Compound & Symmetry & Functional & Result \\
\hline
MgMn3Cl8 & R-3m & r2SCAN+U+rVV10 & rate of change of the band gap with pressure -65.4 meV/GPa; calculated band gap volume deformation potential 1.36 eV; calculated slope of the minimum direct gap vs. ln(V/V0) 1.36 eV; volume dependence of the magnetic moment, ∂ln m/∂ln V 0.01; incompressibility K 20.8 GPa \\
Ag1 Au1 In1 Mg1 & F-43m, cubic & r2SCAN meta-GGA & calculated fundamental gap including spin–orbit effects 0.00 eV \\
Ir1 Pt3 Si4 Sr2 & P-4m2, tetragonal & r2SCAN meta-GGA & energy width ΔE of the hyperbolic window 0.28 eV; mean ε2 over 800–2500 nm (interband only, no Drude term) 39 \\
Ca2 Ni3 Sn2 & Pmma, orthorhombic & r2SCAN meta-GGA & real relative permittivity (n² − k²) at 633 nm -3.2; ε″(633 nm) 14 \\